With DFT (PBEsol), we obtain for LaSi2NbO8 (I-4m2) (+2.4% biaxial strain in the (100) plane) an atomic volume of 12.2 Å³ per atom.
Calculations on Ba3Ti2PbO9 (Cmmm) with DFT (PBE) yield a calculated bandgap energy of 1.16 eV.
With hybrid DFT (HSE06), we obtain for BaSrW2O8 (I-4) (+1.5% biaxial strain in the (001) plane) a calculated bandgap energy of 5.91 eV.
Calculations on HgSiN2 (P3m1) (at a pressure of 5 GPa) with DFT (PBE) yield an a-axis length of 3.091 Å, a lattice constant c of 5.919 Å, a D_calc of 8.703 g/cm3, an average nearest-neighbor distance of 1.849 Å, a minimum first-shell distance around N of 1.630 Å and a first-shell N bond distance (max.) of 1.899 Å.